{"formula": "bare MgO(100)", "case": "Cl atom (bonded to Si, and to Mg of the surface; Cl-Si 2.11 Å, Cl-surface Mg 2.75 Å) of intact adsorbed SiHCl3, coverage 0.71 per nm²", "xc": "HSE06 ΔSCF on r²SCAN+rVV10 geometries", "remark": "not checked against measurements; a bond of the surface opens", "Cl 2p3/2 BE shift (reference: Cl attached to Si in SiHCl3 vapor) [eV]": -2.44}